DFT results

| formula | symmetry | functional | remark | formation energy [eV per atom] |
|---|---|---|---|---|
| HfZrS4 | P-4m2 | PBE | doubtful: it includes the strain energy of another functional's geometry | -1.33 |